Computed values

Calculations on electrons in NdScO3 [Pnma] with hybrid DFT (HSE06) yield a thermoelectric power (TEP) at room temperature with doping of 1e+18 per cubic centimetre of -683 μV K⁻¹, a thermoelectric power (TEP) at room temperature with doping of 1e+19 per cubic centimetre of -485 μV K⁻¹, a thermoelectric power (TEP) at room temperature with doping of 1e+20 per cubic centimetre of -291 μV K⁻¹ and a thermoelectric power (TEP) at room temperature with doping of 1e+21 per cubic centimetre of -131 μV K⁻¹.
Calculations on Sb2SeS2 [C2/m] with r²SCAN+rVV10 (remark: without LO-TO splitting) yield a highest Γ-point phonon frequency of 315 cm-1.
Calculations on InGeSbO6 [P42nm] with DFT (r2SCAN) yield an In phonon band center of 188 cm-1, a Ge phonon band center of 267 cm-1, a Sb phonon band center of 241 cm-1 and an O phonon band center of 481 cm-1.
Calculations on In4As3P [Pmm2] with r²SCAN+rVV10 and r²SCAN (remark: signs depend on the cell's orientation) yield a piezo coefficient d15 of -1.4 pC/N, a piezo coefficient d24 of 1.4 pC/N, a piezo coefficient d31 of -0.7 pC/N, a piezo coefficient d32 of 0.7 pC/N and a piezo coefficient d33 of -0.1 pC/N.
With HSE06 with spin–orbit coupling, we obtain for Cd2ZnO3 [Imm2] an intrinsic σ/τ along the a axis at 900 K of 0.0039 ×10¹⁸ per Ω m s, a ratio of b-axis electrical conductivity to relaxation time at 900 K without doping of 0.0042 ×10¹⁸ per Ω m s and an intrinsic electrical conductivity in the c direction divided by the relaxation time at 900 K of 0.0041 ×10¹⁸ per Ω m s.
Calculations on Ba₂CuHgO₄ [P4/mmm, No. 123] with r²SCAN and HSE06 yield an electronic contribution to the dielectric constant of 4.17, an ε_0 − ε_∞ of 6.72, a refractive index of 2.04, a n_max − n_min of 0.107, a sub-bandgap reflectance of 0.117 and an electronic contribution to the polarizability of 17.8 Å³ per formula unit.
With r²SCAN+U and HSE06, we obtain for cubic FeF₃ [Pm3̄m, No. 221] a static ε_r of 8.
Calculations on the S 2p core level of V₃S [P4₂/nbc, No. 133] (reference: 2H-TaS2, in space group 194) with DFT (r2SCAN) yield a core-level binding energy referenced to the Fermi level of 164.04 eV, a core-electron binding energy shift (ΔCEBE) of 3.23 eV, an initial-state contribution to the core-level shift of 3.00 eV and a screening correction to the initial-state core-level shift of 0.23 eV.
With HSE06 with spin–orbit coupling, we obtain for tetragonal AgO an electrical conductivity per relaxation time σ/τ of the undoped material at 600 K of 0.0031 ×10¹⁸ per Ω m s and an electrical conductivity per relaxation time σ/τ of the undoped material at 900 K of 0.095 ×10¹⁸ per Ω m s.
Calculations on valence-band holes in MgPt(BO₃)₂ [R3̄, No. 148] with r²SCAN with spin–orbit coupling yield a thermoelectric power (TEP) at 900 K with doping of 1e+18 per cubic centimetre of 844 μV K⁻¹, a thermoelectric power (TEP) at 900 K with doping of 1e+19 per cubic centimetre of 645 μV K⁻¹, a thermoelectric power (TEP) at 900 K with doping of 1e+20 per cubic centimetre of 447 μV K⁻¹ and a thermoelectric power (TEP) at 900 K with doping of 1e+21 per cubic centimetre of 247 μV K⁻¹.
With r²SCAN with spin–orbit coupling, we obtain for CsAg3Se2 [C2/m] (remark: The undoped crystal's own electrons and holes change the coefficient by 10 μV/K or more up to 10¹⁸ per cm³ at 600 K and up to 10¹⁹ at 900 K, and the second set's often at heavier doping and lower temperature too. Those values, of which some even have their sign reversed, hang on the gap, and on giving electrons and holes the same relaxation time. r2SCAN usually makes a gap too narrow. HSE06 gives these bands a gap of 0.94 eV) a Seebeck coefficient S of the undoped material in its most conductive direction at room temperature of 9 μV K⁻¹, a Seebeck coefficient S of the undoped material in its most conductive direction at 600 K of 21 μV K⁻¹, a Seebeck coefficient S of the undoped material in its most conductive direction at 900 K of 30 μV K⁻¹, a thermoelectric power of the undoped crystal along its second-best conducting axis at room temperature of -738 μV K⁻¹, a thermoelectric power of the undoped crystal along its second-best conducting axis at 600 K of -441 μV K⁻¹ and a thermoelectric power of the undoped crystal along its second-best conducting axis at 900 K of -341 μV K⁻¹.
With r²SCAN+U, we obtain for YVO₃ [P6₃cm, No. 185] (remark: without LO-TO splitting) a highest Γ-point phonon frequency of 756 cm-1.
Calculations on AgInCr4S8 [F-43m] with DFT (r2SCAN) yield an rms vibrational amplitude of silver along a single axis at T = 298 K of 0.109 angstrom, an rms vibrational amplitude of indium along a single axis at T = 298 K of 0.085 angstrom, an rms vibrational amplitude of chromium along a single axis at T = 298 K of 0.078 angstrom and an rms vibrational amplitude of sulfur along a single axis at T = 298 K of 0.083 angstrom.
With r²SCAN and r²SCAN+rVV10, we obtain for Hg₃Se₂Cl₂ [I2₁3, No. 199] (remark: signs depend on the cell's orientation) an electro-optic tensor element r41 of 2.34 pm/V.
Calculations on Cu2BeSiTe4 [I-42m] with r²SCAN with spin–orbit coupling (remark: The undoped crystal's own electrons and holes change the coefficient by 10 μV/K or more up to 10¹⁸ per cm³ at 300 K, up to 10¹⁹ at 600 K and up to 10²⁰ at 900 K, and the second set's often at heavier doping and lower temperature too. Those values, of which some even have their sign reversed, hang on the gap, and on giving electrons and holes the same relaxation time. r2SCAN usually makes a gap too narrow. HSE06 gives these bands a gap of 0.64 eV) yield a thermoelectric power of the undoped crystal parallel to the a axis at room temperature of -66 μV K⁻¹, a thermoelectric power of the undoped crystal parallel to the a axis at 600 K of -75 μV K⁻¹, a thermoelectric power of the undoped crystal parallel to the a axis at 900 K of -61 μV K⁻¹, an undoped c-axis Seebeck coefficient at room temperature of 8 μV K⁻¹, an undoped c-axis Seebeck coefficient at 600 K of 58 μV K⁻¹ and an undoped c-axis Seebeck coefficient at 900 K of 110 μV K⁻¹.
Calculations on ScRuSbO₆ [P4₂nm, No. 102] with r²SCAN and HSE06 (remark: signs depend on the cell's orientation) yield a piezoelectric modulus e15 of 0.21 C/m2, a piezoelectric modulus e31 of 0.40 C/m2 and a piezoelectric modulus e33 of -0.23 C/m2.
With DFT (r2SCAN), we obtain for CeCo4B4-type YRh₄B₄ a root-mean-square displacement of yttrium along the c axis at 298 K of 0.066 angstrom, an rms displacement of Y perpendicular to c at 298 K of 0.078 angstrom, a root-mean-square displacement of rhodium along the c axis at 298 K of 0.067 angstrom, an rms displacement of Rh perpendicular to c at 298 K of 0.067 angstrom, a root-mean-square displacement of boron along the c axis at 298 K of 0.085 angstrom and an rms displacement of B perpendicular to c at 298 K of 0.082 angstrom.
With r²SCAN+U+rVV10, we obtain for W₂NCl₈ [P1̄, No. 2] (remark: without LO-TO splitting) a highest Γ-point phonon frequency of 687 cm-1.
With r²SCAN+U, we obtain for Li₂NiO₃ [C2/m, No. 12] (at a temperature of 600 K) an a-axis lattice thermal conductivity of a single 100 nm grain of 5.8 W/m-K, a lattice contribution to the thermal conductivity along b within one grain of size 100 nm of 5.7 W/m-K and a phonon thermal conductivity in the c direction inside one 100 nm grain of 3.4 W/m-K.
With r²SCAN+rVV10, we obtain for Al₂TeS₂ [I4₁md, No. 109] an average on-site force constant of Al of 183 N/m, an average on-site force constant of Te of 105 N/m and an average on-site force constant of S of 168 N/m.
Calculations on D022 HfGa₃ [I4/mmm, No. 139] with PBEsol with spin–orbit coupling yield an a-axis plasma energy of 5.5 eV and a plasma energy along the c axis of 5.0 eV.
Calculations on CdAlSbSe [R3m, No. 160] with r²SCAN and r²SCAN+rVV10 yield an ordinary refractive index of 2.850 and a refractive index n_c (E ∥ c) of 2.864.
Calculations on Mg₂In₂S₅ [P3̄m1, No. 164] with r²SCAN and r²SCAN+rVV10 yield a largest ω_LO among the polar modes of 414 cm-1.
Calculations on paratellurite (TeO₂) with DFT (r2SCAN) yield a highest linear electro-optical (Pockels) coefficient of 0.51 pm/V, a maximum electro-optic figure of merit n³r of 5.85 pm/V and a maximum n³r/ε with ε along the applied field of 0.30 pm/V.